Calculated properties

According to RPBE//r²SCAN+rVV10, the reaction HF(g) → F(surface) + 1/2 H2(g) on F adsorbed on clean Mo(100), coverage 30.3 nm⁻² (0.79 nm² cell) (remark: r2SCAN+rVV10 missed its lab check; a rebuilt layer, which a real surface needn't reach; its electronic state is in doubt; r2SCAN+rVV10's magnetism here may be an artefact) has a mean differential reaction energy over the range from zero to this coverage of -0.50 eV. At the HISS level, a single O2 molecule in an interstitial position in amorphous InGaZnO4 (mean over sites beside voids) (remark: a learned potential made the glass; not checked against measurements, and a related check on crystals missed) shows an effective Hubbard correlation energy U of the defect of 0.44 eV. According to DFT-LDA, BaSnO3 (perovskite) ((110) film at +2% biaxial strain, space group Ibam, pseudocubic axes a ≤ b) (remark: the same calculation in PBEsol on the r2SCAN+rVV10 structure missed its lab check; the gap is narrow, which makes responses unsure) has an electronic dielectric constant along a of 4.96, a bb component of the electronic dielectric tensor of 4.96 and an optical dielectric constant along the c axis of 5.00. At the DFT-LDA level, rutile TiO2 with 1 N for O and 1 interstitial H in 16 formula units (lowest arrangement found, stress-free, space group Cm, the ideal rutile cell's axes a ≤ b) (remark: not checked against measurements; the rutile cell can't hold a distortion that may lower it; undoped rutile TiO2 comes out much too soft; includes local shifts around the defects) shows a mean Ti polar displacement ⟨u_a⟩ of 0.033 Å, a mean Ti polar displacement ⟨u_b⟩ of 0.020 Å, a site-averaged Ti polar displacement δ_c of 0.000 Å and an ionic polarisation (point-charge model, formal valences) of 8.0 μC/cm². At the DFT (PBEsol) level, Sn on Zn's site in wurtzite ZnO [P63mc] (charge +2) shows an on-site spring constant k_min of tin in the most compliant direction of 22.7 eV/Å², an intermediate principal value of the onsite force-constant tensor Φ_ii of the tin atom of 26.4 eV/Å² and a largest eigenvalue of the on-site force-constant matrix of Sn of 26.4 eV/Å². At the HSE06 on r²SCAN geometries level, a Zn atom (neighbours O at 1.96, 1.96, 2.14, 2.25 and 2.45 Å; H at 2.00 Å; nearest metal Zn at 2.74 Å; 2.0 Å from the defect) at interstitial H (charge 0; as H on metal; nearest metals Zn at 1.7 Å, Zn at 2.0 Å, Zn at 2.2 Å, Zn at 2.7 Å and Zn at 2.8 Å) in amorphous In-Zn oxide (In:Zn = 1:3) (remark: a learned potential made the glass; the structure isn't a minimum in HSE06; the isotropic part lacks core polarization; this form is never the stable one in HSE06) shows an isotropic value of the ⁶⁷Zn hyperfine A tensor of -28.2 MHz, a principal ⁶⁷Zn HFCC (smallest in magnitude) of -24.2 MHz, an intermediate-magnitude principal value of the ⁶⁷Zn hyperfine tensor of -28.9 MHz and a largest-magnitude principal value of the ⁶⁷Zn hyperfine tensor of -31.4 MHz. At the B3LYP-D4/C-PCM with no outer waters level, the aqueous [Ag(NH3)3]⁺ ion (distorted T-shaped, singlet) shows a shortest bond length from Ag to ammonia of 2.217 Å and a longest bond length from Ag to ammonia of 2.493 Å. According to B3LYP-D4/C-PCM, the fourth transition state in the aqueous cleavage of the Si-N bond of Si(SiH3)(NH2)2-NHSiH3 (a cluster model of silicon-rich nitride) by HF (3 further explicit waters, etchant at 1 mol/L, associative path; at this point: H transfer) has a Si–N distance to the leaving group of 1.942 Å and an imaginary frequency magnitude of 799 1/cm. According to PBEsol ΔSCF on r²SCAN+rVV10 geometries, a C atom (in C12H33N4Ti; bonded to 3 H and C; one of 4 alike) of reacted Ti(NEtMe)4 (turned into C12H33N4Ti (with H from the slab, on O)) on low-cristobalite SiO2 (101) facet terminated by single silanols at 4.9/nm² (coverage 0.61 per nm²) (remark: not checked against measurements; other products may be lower) has a core-level C 1s binding-energy shift (relative to C bonded to 3 H and C in gaseous Ti(NEtMe)4) of 0.08 eV. At the rev-vdW-DF2 level, Hf(HI)NI2 adsorbed on Hf/N-terminated HfN(100) shows a Hf-N bond length of the adsorbed species of 1.91 Å. According to optB88-vdW//rev-vdW-DF2, the reaction AlCpI* → AlI* + (Cp)* on Al/Sc-terminated Al3Sc(111) (remark: this method puts whole depositions too far uphill) has a reaction energy relative to isolated adsorbed species, without coadsorbate interactions of -0.53 eV. At the r²SCAN + Boltzmann transport with a constant mean free path level, LuPb3 [Pm-3m, No. 221] (r2SCAN structure) (remark: this method missed its lab check) shows an ordinary Hall effect (OHE) coefficient at 295 K (weak field, negative for electrons) of 2.45 ×10⁻¹⁰ m³/C. At the r2SCAN meta-GGA level, an As atom occupying a N lattice site in beta-Si3N4 [P6_3/m, No. 176] (on the N site with 3 Si neighbours at a mean 1.73 Å, net spin 0 μB at charge +2 and 1 μB at charge +1) (remark: one charge is never the lowest (negative U); such values missed their lab check) shows a spectral width of the emission at T = 0 K (e⁻ capture, initial q = +2) of 0.64 eV. According to PBEsol on r²SCAN geometries, one impact of a neutral 15 eV Ar atom on fluorinated monoclinic HfO2(-111) at a coverage of 18.3 F nm⁻² (incident along the normal, aimed at a point 0.1 Å from the middle of the widest gap between the top atoms, on a line that passes 1.73 Å from F 1.0 Å above the top and 1.85 Å from F 0.3 Å above the top, slab at 0 K, at the moment of the greatest force on the projectile) (remark: not checked against measurements; one trajectory, not a mean) has a potential energy with respect to the substrate at rest and the projectile at infinite separation of 10.25 eV. According to r²SCAN+rVV10, a freestanding Hf0.5Zr0.5O2 membrane with (011) faces and 10 cation layers, derived from the monoclinic P21/c polymorph (Hf and Zr in alternate planes, bare) (remark: not checked against measurements) has an average net cation charge from Bader analysis in cation layer 1 from the surface, mean of both surfaces of 2.59 e, an average net cation charge from Bader analysis in cation layer 2 from the surface, mean of both surfaces of 2.65 e, an average net cation charge from Bader analysis in cation layer 3 from the surface, mean of both surfaces of 2.66 e, an average net cation charge from Bader analysis in cation layer 4 from the surface, mean of both surfaces of 2.66 e and an average net cation charge from Bader analysis in cation layer 5 from the surface, mean of both surfaces of 2.66 e. According to r2SCAN meta-GGA, PdH [Fm-3m, No. 225] (r2SCAN structure) (remark: the lattice has imaginary phonons at 295 K in one or more functionals) has a ρ₀ × λ, isotropic constant electron mean free path of 8.95 ×10⁻¹⁶ Ω m². According to r²SCAN+rVV10, the etch reaction MnCl2(s) + 2 Hhfac(g) → Mn(hfac)2(g) + 2 HCl(g) of MnCl2 bulk phase [R-3m] has an overall reaction energy, normalized per atom removed of 1.83 eV. At the r2SCAN meta-GGA level, an O atom (neighbours Ga at 1.83 Å (which has 3 O), Zn at 1.88 Å (5 O), In at 2.25 Å (6 O); 2.89 Å from the defect) at an O vacancy (charge +1; the missing O was bonded to 2 Ga and 1 Zn; nearest metals Ga at 1.7 Å, Ga at 1.7 Å, Zn at 2.6 Å, Ga at 3.3 Å and Zn at 3.5 Å) in amorphous phase of In-Ga-Zn-O with 1:3:2 cation stoichiometry (remark: not checked against measurements; a learned potential made the glass; this form is never the stable one in HSE06) shows a ¹⁷O Fermi contact term of -32.2 MHz, a principal ¹⁷O hyperfine coupling constant of smallest magnitude of -22.5 MHz, a principal ¹⁷O hyperfine coupling constant of intermediate magnitude of -22.8 MHz and a largest-magnitude principal value of the ¹⁷O hyperfine tensor of -51.2 MHz. At the r²SCAN+rVV10 level, an unsupported w-AlN(10-10) film (P6_3mc, 6 cation layers) (2×1 cell, with 2 NH3 taken up on each face per 31 Å² cell) (remark: not checked against measurements) shows an average metal–nitrogen bond distance for surface N bonded to 4 cations of 1.89 Å, an average Bader charge of surface N_4c of -2.41 e, an average bond length of surface NH bridging 3 metal atoms of 1.88 Å, a mean Bader charge q_B of surface NH species shared by 3 metal centres of -1.64 e, an average metal–NH2 bond length of surface μ_1-NH2 of 1.83 Å and an avg. NH2 Bader charge (at the surface, bound to 1 cation) of -0.80 e. At the r2SCAN meta-GGA level, an extra Ru atom in organosilicate glass (SiCOH) with CH2 as a quarter of its bridges (charge +3, Fermi level at mid-gap, mean over cells' lowest sites) (remark: not checked against measurements; the glass is a bond-switching model; an electronic state is unsure) shows an E_sol (ref. bulk Ru) of 11.70 eV and a solution energy relative to an isolated Ru atom of 5.43 eV. According to PBEsol on r²SCAN geometries, Fe substituting for W at the unstable stacking fault for 1/2[11-1] slip on (112) in W [Im-3m, No. 229] (remark: not checked against measurements) has a segregation energy at the site closest to the fault plane (negative = bound) of -0.660 eV. At the r²SCAN+rVV10 level, t-Hf0.5Zr0.5O2 (space group P42/nmc) co-doped with 12.5% Y and 6.25% Ce on cation sites plus 3.12% compensating V_O per O site (stress-free, one quasi-random Hf13Zr13Y4Ce2O62 cell) (remark: the tetragonal cell is distorted, and is tetragonal only on average; nearer to cubic than to tetragonal) shows an effective CN of Y of 7.7, an average bond length l_av of Y of 2.320 Å, an effective CN of Hf of 6.7, an average bond length l_av of Hf of 2.133 Å, an effective CN of Zr of 7.0 and an average bond length l_av of Zr of 2.168 Å. According to r2SCAN meta-GGA, a Si dangling bond (backed by two N and one O) with P in place of the Si near the interface of Si4O5N2 on Si(001) (4.1 Å into the amorphous Si4O5N2 from interface 1) (remark: one site in one model; shallow levels aren't counted; includes a wider rearrangement of the stack) has a most stable charge state over the full Si bandgap of 0.00 e. According to r²SCAN+rVV10, the band of the Si-H stretch of SiH bonded to Ge and two Si (one mode per cell) at the reacting site after the step SiH3CH3(g) → SiH2CH3* + H* (at the two atoms of one dimer (bare Si and bare Ge)) on bare Si(001)-2×1 (2.4 nm² cell) (remark: the product may have lower forms) has a mean bond distance of the stretching bonds of 1.492 Å and a bond-parallel Cartesian force constant k_∥ between the two bonded atoms of 16.1 eV/Å².